First-principles data

monoclinic Pt2HfSe3S2Te (Cm) | optB88-vdW | mixing energy relative to HfPt2Se5Te and HfPt2S5Te in the Cm structure -7.201 meV atom⁻¹
monoclinic Pt2HfSe2S3Te (Cm) | r2SCAN+D3(BJ) | mixing energy relative to HfPt2Se5Te and HfPt2S5Te in the Cm structure -7.872 meV atom⁻¹